{"formula": "rutile (titanium dioxide)", "case": "Mo on the Ti site, charge -1, spin 3/2, about D2h symmetry, nucleus: Ti with 6 O at 1.92 to 2.00 Å, 3.56 Å from the atom with the most spin, mean of 4 alike", "xc": "DD-PBE0 on HSE06 geometries", "remark": "hardly checked against measurements for such a metal; the orbital term is left out, and may be large", "axial ⁴⁷Ti hyperfine coupling b (A∥ = a + 2b) [MHz]": -0.28}
{"formula": "wurtzite aluminum nitride", "case": "Ti on the Al site, charge 0, spin 1/2, about Cs symmetry, nucleus: Ti with 4 N at 1.96 to 2.06 Å, part of the defect and with the most spin", "xc": "PBEsol on HSE06 geometries", "remark": "transition-metal guests' couplings missed their lab check; the orbital term is left out, and may be large", "axial ⁴⁷Ti hyperfine coupling b (A∥ = a + 2b) [MHz]": 13.8}
{"formula": "4H-silicon carbide", "case": "Ti on the Si site complexed with O on the C site, 4H polytype, charge -1, spin 1/2, on the hexagonal site of C and the quasi-cubic site of Si, about Cs symmetry, nucleus: Ti with 1 O at 2.04 Å, 3 C at 2.07 to 2.30 Å and 1 Si at 2.61 Å, part of the defect and with the most spin", "xc": "PBEsol on HSE06 geometries", "remark": "transition-metal guests' couplings missed their lab check; the orbital term is left out, and may be large", "axial ⁴⁷Ti hyperfine coupling b (A∥ = a + 2b) [MHz]": 8.83}
{"formula": "β-gallium oxide", "sg": "C2/m", "case": "Ti on the Ga site complexed with Si on the Ga site, charge +1, spin 1/2, on the Ga site with 4 O at a mean 1.84 Å and the Ga site with 6 O at a mean 2.00 Å, about Cs symmetry, nucleus: Ti with 6 O at 1.96 to 2.14 Å, part of the defect and with the most spin", "xc": "r²SCAN on HSE06 geometries", "remark": "transition-metal guests' couplings missed their lab check; the orbital term is left out, and may be large; in a test radical the isotropic part was over 25% off the all-electron value", "axial ⁴⁷Ti hyperfine coupling b (A∥ = a + 2b) [MHz]": 15.6}